First-principles data

| Compound | Symmetry | Case | Method | Result |
|---|---|---|---|---|
| ordered In$_{0.5}$Ga$_{0.5}$Sb$_{0.25}$As$_{0.75}$ | #156 | - | r²SCAN | cell volume per atom 27.2 Å^3/atom |
| Rb$_{2}$TeO$_{4}$ | #139 | - | HSE | theoretical E$_{gap}$ 2.87 eV |
| ordered Pb$_{2}$BeS$_{1.5}$Se$_{1.5}$ | #12 | - | GGA-PBEsol | theoretical E$_{gap}$ 0.24 eV |
| Sc$_{3}$Sb$_{2}$S | #164 | - | HSE | formation energy from the elements -1.39 eV per atom |
| InBiTa2O8 | P-1 | +1.6% biaxial strain in the (001) plane, other dimensions held | optB88-vdW | theoretical E$_{gap}$ 3.07 eV |
| Hf$_{2}$PtH$_{2}$ | #139 | - | r²SCAN | formation energy from the elements -0.73 eV per atom |
| LaPd$_{4}$Zn | #65 | -4.5% biaxial strain in the (100) plane | PET-OMat-S (machine-learned potential) | E$_{strain}$ 48.68 meV/atom; mean in-plane stress σ$_{∥}$ (positive = tensile) -9.473 GPa |
| Li$_{2}$MgCl$_{4}$ | #65 | - | r2SCAN+D3(BJ) | theoretical E$_{gap}$ 6.83 eV |